First-principles data

orthorhombic Ni3Cu3Pt2Co4 in No. 26, 2 + 2 superlattice by GGA-PBEsol -> density 11.87 g/cc, average nearest-neighbor distance 2.446 Å, a 4.115 Å, unit-cell edge length b 5.169 Å, unit-cell edge length c 13.05 Å, average distance d_avg from Ni to the 12 nearest atoms 2.530 Å
CaIrPtGe2 in P4/nmm by r²SCAN -> density 10.40 g/cc, average nearest-neighbor distance 2.635 Å, a 4.185 Å, unit-cell edge length c 10.44 Å, average distance d_avg from Ge to the 4 nearest atoms 2.495 Å
orthorhombic Sn2Pd3Ni3 in No. 25, 1 + 1 superlattice by r²SCAN -> density 10.51 g/cc, average nearest-neighbor distance 2.677 Å, a 4.398 Å, unit-cell edge length b 5.606 Å, unit-cell edge length c 4.698 Å, average distance d_avg from Ni to the 12 nearest atoms 2.731 Å
rhombohedral BiRu3Ti2Sb in No. 160, 2 + 2 superlattice by r²SCAN -> density 9.989 g/cc, average nearest-neighbor distance 2.661 Å, a 4.420 Å, unit-cell edge length c 43.02 Å, average distance d_avg from Sb to the 11 nearest atoms 2.874 Å, average distance d_avg from Bi to the 11 nearest atoms 2.911 Å
orthorhombic Zn4CuCaBaGe3 in No. 25, 1 + 1 superlattice by r²SCAN -> density 6.062 g/cc, average nearest-neighbor distance 2.676 Å, a 4.280 Å, unit-cell edge length b 4.283 Å, unit-cell edge length c 10.76 Å, average distance d_avg from Ca to the 16 nearest atoms 3.318 Å
Sr2CaMgPb2 in Pmc21, 1 + 1 superlattice by r²SCAN -> density 5.466 g/cc, average nearest-neighbor distance 3.231 Å, a 5.035 Å, unit-cell edge length b 9.406 Å, unit-cell edge length c 8.391 Å, average distance d_avg from Ca to the 4 nearest atoms 3.197 Å
tetragonal ZnAuPtNi in No. 123, 1 + 1 superlattice by r²SCAN -> density 15.11 g/cc, average nearest-neighbor distance 2.656 Å, a 3.950 Å, unit-cell edge length c 7.271 Å, average distance d_avg from Au to the 12 nearest atoms 2.754 Å, average distance d_avg from Pt to the 12 nearest atoms 2.688 Å
monoclinic MgSrBa2Se4 in No. 10 by HSE06 -> density 4.737 g/cc, average nearest-neighbor distance 3.046 Å, a 7.671 Å, unit-cell edge length b 4.432 Å, unit-cell edge length c 7.682 Å, angle β between the conventional lattice vectors a and c 109.5 deg
tetragonal GaInAg2Pt4 in No. 123, 1 + 1 superlattice by r²SCAN -> density 15.18 g/cc, average nearest-neighbor distance 2.747 Å, a 2.943 Å, unit-cell edge length c 14.91 Å, average distance d_avg from Ga to the 12 nearest atoms 2.719 Å, average distance d_avg from In to the 12 nearest atoms 2.848 Å
tetragonal AuPdLi in No. 115, 2 + 2 superlattice by r²SCAN -> density 9.555 g/cc, average nearest-neighbor distance 2.755 Å, a 5.333 Å, unit-cell edge length c 7.584 Å, average distance d_avg from Pd to the 6 nearest atoms 2.651 Å, average distance d_avg from Au to the 6 nearest atoms 2.693 Å
monoclinic In2Se2TeS in No. 12, 2 + 2 superlattice by r²SCAN -> density 5.596 g/cc, average nearest-neighbor distance 2.604 Å, a 14.43 Å, unit-cell edge length b 3.991 Å, unit-cell edge length c 11.45 Å, angle β between the conventional lattice vectors a and c 99.81 deg
orthorhombic CoFeMn in No. 67, 2 + 2 superlattice by GGA-PBEsol -> density 8.716 g/cc, average nearest-neighbor distance 2.393 Å, a 2.750 Å, unit-cell edge length b 11.90 Å, unit-cell edge length c 7.903 Å, average distance d_avg from Fe to the 8 nearest atoms 2.411 Å
tetragonal InAlPt in No. 129, 1 + 1 superlattice by r²SCAN -> density 9.595 g/cc, average nearest-neighbor distance 2.629 Å, a 4.316 Å, unit-cell edge length c 6.260 Å, average distance d_avg from In to the 4 nearest atoms 2.798 Å, average distance d_avg from Al to the 4 nearest atoms 2.545 Å
orthorhombic GaAlSe3 in No. 25, 1 + 1 superlattice by HSE06 -> density 4.334 g/cc, average nearest-neighbor distance 2.371 Å, a 3.858 Å, unit-cell edge length b 11.69 Å, unit-cell edge length c 5.667 Å, average distance d_avg from Ga to the 4 nearest atoms 2.429 Å
tetragonal InPd2Cu2Li in No. 115, 2 + 2 superlattice by r²SCAN -> density 8.202 g/cc, average nearest-neighbor distance 2.611 Å, a 5.165 Å, unit-cell edge length c 7.007 Å, average distance d_avg from Cu to the 6 nearest atoms 2.497 Å, average distance d_avg from Pd to the 6 nearest atoms 2.602 Å
orthorhombic Pt3Fe3NbTi in No. 25, 1 + 1 superlattice by GGA-PBEsol -> density 13.69 g/cc, average nearest-neighbor distance 2.614 Å, a 3.785 Å, unit-cell edge length b 3.829 Å, unit-cell edge length c 7.481 Å, average distance d_avg from Nb to the 12 nearest atoms 2.683 Å
Pb2Mg2Sn2Te3Se3 in Pm, 1 + 1 superlattice by GGA-PBEsol -> density 6.477 g/cc, average nearest-neighbor distance 2.870 Å, a 7.503 Å, unit-cell edge length b 4.259 Å, unit-cell edge length c 10.59 Å, angle β between the conventional lattice vectors a and c 90.82 deg
NbMoAs2 in Imm2, 1 + 1 superlattice by r²SCAN -> density 8.351 g/cc, average nearest-neighbor distance 2.581 Å, a 3.383 Å, unit-cell edge length b 3.434 Å, unit-cell edge length c 11.59 Å, average distance d_avg from Nb to the 6 nearest atoms 2.606 Å
monoclinic Pt3RuZn in No. 13, 2 + 2 superlattice by r²SCAN -> density 16.93 g/cc, average nearest-neighbor distance 2.630 Å, a 11.32 Å, unit-cell edge length b 5.521 Å, unit-cell edge length c 4.755 Å, angle β between the conventional lattice vectors a and c 97.07 deg
monoclinic TaMgCaN3 in No. 5 by HSE06 -> density 5.708 g/cc, average nearest-neighbor distance 2.062 Å, a 9.986 Å, unit-cell edge length b 6.471 Å, unit-cell edge length c 5.820 Å, angle β between the conventional lattice vectors a and c 117.3 deg
Ir4CoPtNi2 in P-4m2, 1 + 1 superlattice by r²SCAN -> density 18.25 g/cc, average nearest-neighbor distance 2.605 Å, a 3.712 Å, unit-cell edge length c 7.529 Å, average distance d_avg from Co to the 12 nearest atoms 2.608 Å, average distance d_avg from Pt to the 12 nearest atoms 2.667 Å
hexagonal NbTaLi2O4 in No. 187, 1 + 1 superlattice by r²SCAN -> density 7.686 g/cc, average nearest-neighbor distance 2.115 Å, a 2.898 Å, unit-cell edge length c 10.45 Å, average distance d_avg from Nb to the 6 nearest atoms 2.135 Å, average distance d_avg from Ta to the 6 nearest atoms 2.142 Å
tetragonal GaYSiGe in No. 123, 2 + 2 superlattice by r²SCAN -> density 5.660 g/cc, average nearest-neighbor distance 2.921 Å, a 4.251 Å, unit-cell edge length c 16.84 Å, average distance d_avg from Ge to the 12 nearest atoms 3.042 Å, average distance d_avg from Si to the 12 nearest atoms 2.953 Å
orthorhombic Zn3NiGdCe in No. 25, 1 + 1 superlattice by GGA-PBEsol -> density 8.150 g/cc, average nearest-neighbor distance 2.630 Å, a 3.372 Å, unit-cell edge length b 4.451 Å, unit-cell edge length c 7.496 Å, average distance d_avg from Gd to the 14 nearest atoms 3.090 Å
monoclinic Sr6SeTeS4 in No. 5 by HSE06 -> density 4.009 g/cc, average nearest-neighbor distance 3.016 Å, a 7.592 Å, unit-cell edge length b 13.15 Å, unit-cell edge length c 7.571 Å, angle β between the conventional lattice vectors a and c 109.4 deg
Ba2MgCu3Sb2P2 in Pm, 2 + 2 superlattice by GGA-PBEsol -> density 6.194 g/cc, average nearest-neighbor distance 2.632 Å, a 8.943 Å, unit-cell edge length b 4.535 Å, unit-cell edge length c 10.51 Å, angle β between the conventional lattice vectors a and c 90.13 deg
trigonal Al2AuAgS4 in No. 156, 1 + 1 superlattice by HSE06 -> density 5.537 g/cc, average nearest-neighbor distance 2.392 Å, a 3.511 Å, unit-cell edge length c 13.68 Å, average distance d_avg from Ag to the 4 nearest atoms 2.651 Å, average distance d_avg from Au to the 4 nearest atoms 2.644 Å
orthorhombic RuFeSi4 in No. 51, 2 + 2 superlattice by r²SCAN -> density 5.605 g/cc, average nearest-neighbor distance 2.335 Å, a 3.936 Å, unit-cell edge length b 5.169 Å, unit-cell edge length c 7.843 Å, average distance d_avg from Fe to the 8 nearest atoms 2.386 Å
monoclinic NiCoRh2Mo4 in No. 11, 2 + 2 superlattice by r²SCAN -> density 10.72 g/cc, average nearest-neighbor distance 2.637 Å, a 4.738 Å, unit-cell edge length b 5.331 Å, unit-cell edge length c 8.674 Å, angle β between the conventional lattice vectors a and c 90.03 deg
monoclinic Ga2Al2Se3STe2 in No. 8, 1 + 1 superlattice by HSE06 -> density 4.205 g/cc, average nearest-neighbor distance 2.408 Å, a 12.78 Å, unit-cell edge length b 7.258 Å, unit-cell edge length c 7.311 Å, angle β between the conventional lattice vectors a and c 123.3 deg
tetragonal Sn8CoMnOs2 in No. 90, 2 + 2 superlattice by GGA-PBEsol -> density 10.54 g/cc, average nearest-neighbor distance 2.734 Å, a 6.471 Å, unit-cell edge length c 10.87 Å, average distance d_avg from Co to the 10 nearest atoms 2.757 Å, average distance d_avg from Mn to the 10 nearest atoms 2.784 Å
monoclinic Bi2Zn2CaBaH2 in No. 6, 1 + 1 superlattice by HSE06 -> density 6.599 g/cc, average nearest-neighbor distance 2.184 Å, a 5.128 Å, unit-cell edge length b 4.555 Å, unit-cell edge length c 7.843 Å, angle β between the conventional lattice vectors a and c 90.61 deg